Simulation summary

compound  case  method  result
the reactant complex of the gas-phase protolysis ZnCl2 + (CH3)2NNH2 → Zn(CH3N(CH3)NH)Cl + HCl  singlet  ωB97X-D3(BJ)  Zn–Cl distance (bond broken in the reaction) 2.16 Å; Mayer bond order of the Zn–Cl bond broken in the reaction 0.96; H–N distance (bond broken in the reaction) 1.02 Å; Mayer bond order of the H–N bond broken in the reaction 0.97; Zn-N bond distance (bond that forms during the reaction) 2.11 Å; Mayer bond order of the new Zn–N bond made by the reaction 0.43
gas-phase ligand exchange ZnCl2 + (CH3)3CNH2 → Zn((CH3)3CNH)Cl + HCl  -  ωB97X-D3(BJ)  first reactant's reacting Zn–Cl bond length 2.08 Å; MBO of the reacting Zn–Cl bond in reactant 1 1.10; Hirshfeld atomic charge on zinc in reactant 1 0.56 e; internuclear distance of the reacting H–N bond in the second reactant 1.02 Å; H–N Mayer bond order in the second reactant (reacting bond) 0.99
WO2(C2H5)2···Zn(C2H5)Cl product complex formed by gas-phase ligand exchange between WO2(C2H5)Cl and Zn(C2H5)2  singlet state  ωB97X-D3(BJ)  Zn-Cl bond distance (bond that forms during the reaction) 2.34 Å; Mayer bond order of the new Zn–Cl bond made by the reaction 0.56